First-principles data

ordered Mg0.25Cd0.25Zn0.5Se [I-42m] by r2SCAN+rVV10 → average volume per atom 24.7 Å3/atom
HgIn2Te4 [P-42m] by r2SCAN+rVV10 → shear modulus G 15 GPa, tensile modulus 39 GPa
SiB4As3 [P-43m], (211) face by r2SCAN+rVV10 → E_surf 1.77 J m-2
Ti2Be2C3 [P-3m1] by r²SCAN → average volume per atom 8.7 Å3/atom
Na2InIrS4 [R-3m] by r2SCANh → calculated E_g 2.15 eV
NaCl-type BaSe, wavelength: 355, thickness: 2000, diameter: 80, bias: 5, gap: HSE06, bands: semilocal, shift: 0.61 by a photodiode's simulation (drift-diffusion from r2SCAN+rVV10 and HSE06, with an input set by hand) (remark: with an input set by hand; for evenly absorbed light, since the calculation absorbs none) → photodiode 3 dB bandwidth 1.20 GHz, saturation current density J_sat 289.8 A/cm²
Cu2In3Sn [R3m] by r²SCAN → net transport spin polarization along the majority-spin direction 0.00 %, ω_p,min over all directions 7.56 eV, intraband plasma frequency maximised over crystal directions 7.60 eV, ρλ 10.4 10⁻¹⁶ Ω m², best-axis resistivity scaling figure of merit ρ_0 × λ 10.3 10⁻¹⁶ Ω m², ρ × λ (worst-case axis) 10.6 10⁻¹⁶ Ω m²
ZnGa2GeN4 [I-42m], temperature: 300 by Boltzmann equation in PET-MAD, on a structure that the potential relaxed and DFT didn't → κ_C/(κ_P + κ_C) at 300 K (phonon BTE, ML potential) 0.32 %, proportion of heat-carrying phonon scattering due to 4-phonon interactions at 300 K (Peierls-Boltzmann equation, machine-learning force field) 3.7 %, phonon mean free path at 50% cumulative lattice thermal conductivity at 300 K (BTE, machine-learning potential) 333.7 nm, κ_L along a at 300 K (MLIP, BTE) 89.89 W m-1 K-1, phononic thermal conductivity κ_ph parallel to the crystallographic b axis at 300 K from the BTE with a machine learning potential (MLP) 89.89 W m-1 K-1, lattice thermal conductivity κ_L in the c direction at 300 K from the phonon BTE with a machine learning interatomic potential 91.82 W m-1 K-1
LaAsO [P2_1/m] by r²SCAN → E_f -2.53 eV atom⁻¹
ordered Cd0.5Zn0.5GeO3 [R3], temperature: 300, bands: hse06, carriers: electrons, doping: 19 by phonons at Γ and the response to a field (r2SCAN) → low-frequency dielectric constant used as input to AMSET 20.5, ħω_po 66 meV
Ba2SnSbO6 [Fm-3m] by r2SCAN+rVV10 → average volume per atom 14.6 Å3/atom
TiW5Re2 [R-3m] by r²SCAN → shear modulus G 155 GPa, tensile modulus 399 GPa
Fe6Al8Si3Te8 [P2/c] by r²SCAN → average volume per atom 22.5 Å3/atom
ErWB4 [Pbam] by r²SCAN → E_f -0.66 eV atom⁻¹
delafossite LuAgO2 by r2SCANh → static relative permittivity 9.8
SrAlTh2TaO9 [P2_1] by HSE06 → calculated E_g (direct) 5.57 eV